Computed values

CaLaFeWO6 (P1, triclinic)
functional: r²SCAN+U
elastic constant C24: 0.6 GPa
elastic constant C25: 1.8 GPa
elastic constant C26: 11.4 GPa
elastic constant C34: 0.4 GPa
elastic constant C35: -3.0 GPa
elastic constant C36: 5.6 GPa

C13H15CuN3O5 (Pc)
functional: r²SCAN+rVV10
elastic constant C11: 29.6 GPa
elastic constant C12: 9.6 GPa
elastic constant C13: 24.6 GPa
elastic constant C22: 22.2 GPa
elastic constant C23: 8.5 GPa
elastic constant C33: 36.8 GPa

Pt2AuAl (P4/mmm, tetragonal)
functional: r2SCAN
elastic constant C11: 311 GPa
elastic constant C12: 131 GPa
elastic constant C13: 166 GPa
elastic constant C33: 248 GPa
elastic constant C44: 52.3 GPa
elastic constant C66: 45.7 GPa

SrYCr2O8 (F222, orthorhombic)
functional: r²SCAN+U
elastic constant C44: 77.0 GPa
elastic constant C55: 38.4 GPa
elastic constant C66: 39.4 GPa

Sr4Ir (Cmce, orthorhombic)
functional: r²SCAN+rVV10
elastic constant C44: 6.4 GPa
elastic constant C55: 12.3 GPa
elastic constant C66: 7.4 GPa

Ba2MoO3F4 (Cc, monoclinic)
functional: r2SCAN
elastic constant C11: 96.8 GPa
elastic constant C12: 47.4 GPa
elastic constant C13: 45.5 GPa
elastic constant C22: 93.5 GPa
elastic constant C23: 48.7 GPa
elastic constant C33: 109 GPa

Sr2YPdO6 (P21/c)
functional: r2SCAN
elastic constant C44: 59.7 GPa
elastic constant C55: 52.0 GPa
elastic constant C66: 75.1 GPa
elastic constant C15: -4.3 GPa
elastic constant C25: 1.1 GPa
elastic constant C35: 1.4 GPa

MgZr4In (Cmmm, orthorhombic)
functional: r2SCAN
elastic constant C11: 95.7 GPa
elastic constant C12: 65.9 GPa
elastic constant C13: 83.1 GPa
elastic constant C22: 111 GPa
elastic constant C23: 63.0 GPa
elastic constant C33: 98.8 GPa

MnAuO3 (P21/m)
functional: r²SCAN+U
elastic constant C11: 92.1 GPa
elastic constant C12: 42.0 GPa
elastic constant C13: 91.1 GPa
elastic constant C22: 255 GPa
elastic constant C23: 55.7 GPa
elastic constant C33: 144 GPa

Pd6Ag2Sn (C2/m, monoclinic)
functional: r2SCAN
remark: elastically unstable
elastic constant C11: 242 GPa
elastic constant C12: 110 GPa
elastic constant C13: 101 GPa
elastic constant C22: 255 GPa
elastic constant C23: 89.1 GPa
elastic constant C33: 266 GPa

monoclinic Ho2O3
functional: r2SCAN
elastic constant C11: 215 GPa
elastic constant C12: 138 GPa
elastic constant C13: 96.1 GPa
elastic constant C22: 293 GPa
elastic constant C23: 103 GPa
elastic constant C33: 327 GPa

Sc2Fe3Ge4 (Fmmm)
functional: r2SCAN
elastic constant C11: 208 GPa
elastic constant C12: 54.1 GPa
elastic constant C13: 36.2 GPa
elastic constant C22: 187 GPa
elastic constant C23: 58.5 GPa
elastic constant C33: 250 GPa

TiFe2Pt8 (C2/m)
functional: r2SCAN
elastic constant C44: 106 GPa
elastic constant C55: 54.0 GPa
elastic constant C66: 115 GPa
elastic constant C15: -10.2 GPa
elastic constant C25: 7.8 GPa
elastic constant C35: 14.2 GPa

Zr2BrCl3 (P-6m2)
functional: r²SCAN+rVV10
elastic constant C11: 139 GPa
elastic constant C12: 26.9 GPa
elastic constant C13: 10.4 GPa
elastic constant C33: 40.4 GPa
elastic constant C44: 8.5 GPa

TiPdZn6 (P4/mmm, tetragonal)
functional: r2SCAN
elastic constant C11: 199 GPa
elastic constant C12: 62.4 GPa
elastic constant C13: 101 GPa
elastic constant C33: 166 GPa
elastic constant C44: 81.4 GPa
elastic constant C66: 49.2 GPa

KLaGeS4 (P2_1, monoclinic)
functional: r²SCAN+rVV10
elastic constant C11: 62.6 GPa
elastic constant C12: 13.3 GPa
elastic constant C13: 14.6 GPa
elastic constant C22: 52.2 GPa
elastic constant C23: 9.6 GPa
elastic constant C33: 39.5 GPa

Sc3Au2Ga4 (C2/m, monoclinic)
functional: r2SCAN
elastic constant C46: -4.2 GPa

Ru2O5 (C2/m, monoclinic)
functional: r2SCAN
elastic constant C11: 163 GPa
elastic constant C12: 57.9 GPa
elastic constant C13: 134 GPa
elastic constant C22: 404 GPa
elastic constant C23: 88.2 GPa
elastic constant C33: 289 GPa

Sr2Pd6Sb (C2/m)
functional: r2SCAN
elastic constant C11: 128 GPa
elastic constant C12: 65.7 GPa
elastic constant C13: 84.7 GPa
elastic constant C22: 145 GPa
elastic constant C23: 86.3 GPa
elastic constant C33: 133 GPa

C9H10N4O2 (P-1, triclinic)
functional: r²SCAN+rVV10
elastic constant C24: -0.1 GPa
elastic constant C25: 0.3 GPa
elastic constant C26: 3.3 GPa
elastic constant C34: 1.1 GPa
elastic constant C35: -6.1 GPa
elastic constant C36: 1.1 GPa

MgZn3F8 (Cm, monoclinic)
functional: r2SCAN
elastic constant C11: 119 GPa
elastic constant C12: 65.8 GPa
elastic constant C13: 67.8 GPa
elastic constant C22: 133 GPa
elastic constant C23: 65.7 GPa
elastic constant C33: 163 GPa

Ba3MgMo2O9 (C2)
functional: r²SCAN+U
elastic constant C46: -6.8 GPa

Pd3AuAs8 (R-3)
functional: r2SCAN
elastic constant C15: 1.3 GPa

Y6PtSe2S3 (C2/m, monoclinic)
functional: r2SCAN
elastic constant C11: 176 GPa
elastic constant C12: 32.6 GPa
elastic constant C13: 37.1 GPa
elastic constant C22: 145 GPa
elastic constant C23: 78.1 GPa
elastic constant C33: 133 GPa